First-principles data

Calculations on orthorhombic ordered Hg0.75Zn0.25S (space group Amm2) (Imm2 ordering) with r²SCAN yield a ΔE vs. P-43m order of 12.60 meV atom⁻¹.

With r²SCAN, we obtain for monoclinic Cd2CaK2Te4 (space group C2/m) a directional harmonic mean hole mass ⟨1/mh*⟩⁻¹ of 0.593 m₀.